DFT results

rev-vdW-DF2//r2SCAN+rVV10 predicts that the reaction O-SiH3* + H2Se → O-SiH2(SeH)* + H2 (co-reactant's ligand exchange; following O-H* + SiH3(NiPr2) → O-SiH3* + HNiPr2; the grafted Si is bonded to one O of the surface) on α-cristobalite SiO2(101) with a single-silanol density of 4.9 nm⁻² (periodic cell with a 1.63 nm² cross section) (remark: r2SCAN+rVV10 missed its lab check on barriers) has a reaction barrier with respect to the adsorbed initial state of 1.58 eV, a ΔETS (vs. separated reactants) of 1.20 eV and a back-reaction barrier from the surface-bound products of 2.01 eV.
LAK on r2SCAN geometries predicts that an O atom (bonded to 2 Ga and 1 Zn; 2.79 Å from the defect) at interstitial H (charge -1; as H on metal; nearest metals Ga at 1.7 Å, Ga at 1.8 Å, Zn at 2.7 Å, Zn at 3.0 Å and Ga at 3.1 Å) in amorphous Ga-Zn oxide (Ga:Zn = 2:1) (remark: such values missed their lab check; a learned potential made the glass; usually not the lowest form at this charge) has a ¹⁷O quadrupolar coupling constant C_Q of 5.49 MHz.
r²SCAN predicts that interstitial H in Cu2O (Pn-3m) (net spin 0 μB at charge +1 and 1 μB at charge 0, in a metastable form at charge +1) (remark: such energies were too low in their lab check) has a vertical emission energy for radiative capture of an electron by the defect in charge state +1 of 0.64 eV and an optical ionization energy (vertical) for hole detrapping from charge +1 of 0.15 eV.
PBEsol on HSE06 geometries predicts that Cl on O's site next to Zr on Al's site in α-Al2O3 (R-3c) (charge 0, spin 1, about C1 symmetry, nucleus: O with 3 Al at 1.78 to 1.92 Å and 1 Zr at 2.11 Å, 2.11 Å from the atom with the most spin) (remark: the ground state is unsure) has an isotropic part of the ¹⁷O hyperfine tensor of 0.68 MHz, an anisotropic part b of the ¹⁷O hyperfine interaction (A∥ = a_iso + 2b) of 2.53 MHz and a net spin within the atom's Voronoi cell of 0.108 electrons.
r²SCAN predicts that an O atom (bonded to 2 In and 2 Ga; 3.97 Å from the defect) at an O vacancy holding one H (charge -1; as H on metal; the missing O was bonded to 1 In and 3 Zn; nearest metals Zn at 1.7 Å, Zn at 1.9 Å, In at 2.0 Å, Zn at 2.1 Å and Zn at 3.3 Å) in a-In–Ga–Zn–O with cation ratio In:Ga:Zn = 3:1:2 (remark: such values missed their lab check; a learned potential made the glass; it may ionize in a larger cell; metals trap two of the electrons, and in HSE06 such forms are almost never as stable as charge +1) has a ¹⁷O quadrupolar coupling constant C_Q of 3.78 MHz and an asymmetry ηQ of the quadrupole coupling tensor of 0.45.
r²SCAN gives P trapped at a vacancy of Au in gold dialuminide (Fm-3m) (nearest neighbors of P: 8 Al) a lowest of the three local vibrational mode energies of P (host atoms fixed) of 24 meV, an energy quantum of the second-highest of the three localised phosphorus vibrations with the host held fixed of 24 meV and a highest of the three localised-mode energies of phosphorus (frozen host) of 24 meV.
r²SCAN predicts that the As–H complex (As_Ge–H_i) in rutile germanium(IV) oxide (charge 0, C1 symmetry, local vibrational mode: the 2nd highest of 2, a bend or wag of H across its bond to O) has a H→D isotope shift of the defect's harmonic vibrational frequency of -354.7 cm^-1, a H/D wavenumber ratio in the harmonic approximation on deuteration of the defect of 1.369 and a harmonic isotopic shift on replacing ¹⁶O with ¹⁸O at a site 0.98 Å from the defect's H of -2.6 cm^-1.
ωB97M-V//ωB97X-D3(BJ) gives gaseous CoCl2(AsH3) (name: (arsine)dichlorocobalt) an anion total energy change from the neutral's equilibrium geometry to its own (a weakly bound complex of fragments) of -0.20 eV.
PBE0-D3(BJ) on r2SCAN+rVV10 geometries predicts that the reaction Ge-Ge + NH3 → Ge-NH2 + H-Ge of one molecule with one Ge-Ge bond in amorphous GeSe (at one 2.64 Å bond picked as typical, with the attacked Ge bonded to 2 Se and 1 Ge, and the leaving Ge to 2 Se and 2 Ge at angles of 109°, 111° and 131° to the bond) (remark: barely checked against measurements; a learned potential made the glass; other bonds change too; probably about 0.2 eV too low, to judge by coupled cluster on molecules) has an activation barrier ΔE‡ referenced to the molecule's most stable precursor state at the bond of 2.05 eV.
optB88-vdW//rev-vdW-DF2 predicts that the reaction SiI3* → SiI2* + I* on Si-terminated Mo5Si3(110) (remark: not checked against measurements) has a ΔE_rxn (species adsorbed separately) of -0.99 eV.
PBEsol on HSE06 geometries predicts that the F–Mg complex (F_O–Mg_Hf) in m-hafnium(IV) oxide (charge 0, spin 1/2, on the O site with 3 Hf at a mean 2.08 Å, about C1 symmetry, nucleus: Mg with 1 F at 2.07 Å and 6 O at 2.13 to 2.40 Å, part of the defect, 2.17 Å from the atom with the most spin) (remark: this charge is never the stable one; the isotropic part lacks core polarization) has an isotropic hyperfine constant a(²⁵Mg) of 1.99 MHz and a b(²⁵Mg) = (A∥ − a)/2 of -0.18 MHz.
HSE06 on r2SCAN geometries gives an O atom (bonded to 1 In and 2 Ga; 3.06 Å from the defect) at an O vacancy holding two H (charge 0; as two H on metals; the missing O was bonded to 1 Ga and 3 Zn; nearest metals Zn at 1.7 Å, Zn at 2.0 Å, Ga at 2.3 Å, Zn at 2.9 Å and Ga at 3.2 Å) in a-In–Ga–Zn–O with cation ratio In:Ga:Zn = 1:3:2 (remark: such values missed their lab check; a learned potential made the glass) a ¹⁷O quadrupolar coupling constant C_Q of 4.15 MHz.
LDA gives Mg-doped polar orthorhombic Hf0.5Zr0.5O2 (Pca2₁) with Mg on 6.25% of cation sites and charge-compensating vacancies on 3.12% of O sites (on a (001) polar-phase template at -2% epitaxial strain, in its own energetically favored orientation, one Hf15Zr15Mg2O62 quasirandom configuration) (remark: not checked against measurements) a ΔE vs. polar Pca21 film of -24.9 meV per formula unit.
harmonic transition-state theory on r2SCAN+rVV10//rev-vdW-DF2 gives the CH3OH* → CH3* + OH* elementary step on iridium (111) with 3.1 acac ligands per square nanometre (1.61 nm² cell, acac: acetylacetonate) (remark: the same calculation in rev-vdW-DF2 missed its lab check on clean surfaces' barriers; the layer has a lower arrangement that the search missed; the search may have missed a lower arrangement of the layer; only an estimate, as no saddle converged) a log10 of the forward rate constant in s⁻¹ at 200 °C of -2.0, a log10 of the forward rate constant in s⁻¹ at 300 °C of 0.2, a log10 of the forward rate constant in s⁻¹ at 400 °C of 1.8 and a log10 of the reactive sticking probability at 300 °C, assuming no blocking by the layer of -11.3.
DD-PBE0 on HSE06 geometries predicts that Y on Zr's site next to a vacancy of O in monoclinic ZrO2 (P21/c) (charge 0, spin 1/2, on the O site with 3 Zr at a mean 2.09 Å, about C1 symmetry, nucleus: Zr with 6 O at 2.04 to 2.26 Å, with the most spin) (remark: hardly checked against measurements for such a metal; the orbital term is left out, and may be large; the isotropic part lacks core polarization) has a Zr-91 spin-dipolar hyperfine constant A_dip (A∥ = A_iso + 2A_dip) of -15.2 MHz.
r²SCAN gives an O atom (neighbours Ga at 1.89 Å (which has 4 O), Ga at 1.90 Å (3 O), In at 2.14 Å (5 O), In at 2.45 Å (6 O); 2.51 Å from the defect) at an O vacancy holding one H (charge +1; as H on metal; the missing O was bonded to 2 In and 2 Ga; nearest metals Ga at 1.8 Å, Ga at 2.1 Å, In at 2.5 Å, In at 2.6 Å and In at 3.6 Å) in a-In–Ga–Zn–O with cation ratio In:Ga:Zn = 3:2:1 (remark: such values missed their lab check; a learned potential made the glass) a ¹⁷O quadrupolar coupling constant C_Q of 4.04 MHz and an asymmetry ηQ of the quadrupole coupling tensor of 0.54.